crystal, symmetry, method, result, experiment
PbPtI6, R-3, optB86b-vdW, density 6.55 g/cm3; energy above the convex hull of competing phases 58 meV per atom, -
ThRhP, P63/mmc, r²SCAN, density 10.28 g/cm3; atomisation energy per atom 6.37 eV per atom; electronic DOS g(EF) 0.34 per eV per atom, -
K2S2O5, P21/m, r²SCAN, density 2.34 g/cm3; energy above the convex hull of competing phases 104 meV per atom; atomisation energy per atom 4.12 eV per atom, density = 2.3 g/cm³ (298 K)
Rh2FeAl, Fm-3m, r²SCAN, density 8.99 g/cm3; energy above the convex hull of competing phases -14 meV per atom; atomisation energy per atom 5.51 eV per atom; electronic DOS g(EF) 0.95 per eV per atom, -